PBEsol ΔSCF on r2SCAN+rVV10 geometries predicts that a surface Hf atom (bonded to 6 O; 1.7 Å below the adsorbate-free surface's top heavy atom) beside reacted Sn(NMe2)4 (turned into C8H25N4Sn (with H from the slab, on Hf and N)) on aminated m-HfO2(001) with 3.8 bridging NH2/nm² and 3.8 bridging OH/nm² (adsorbed at an areal density of 0.95/nm²) (remark: its lab check passed, but had no case like this; the surface is metastable, as it has a lower form; its calibration, in a metal, may not carry over; other products may be lower; less sure for a transition metal in a compound) has a binding energy E_b of the hafnium 4f7/2 level with respect to the vacuum level of the surface without adsorbates (calibrated to one measured line) of 19.99 eV.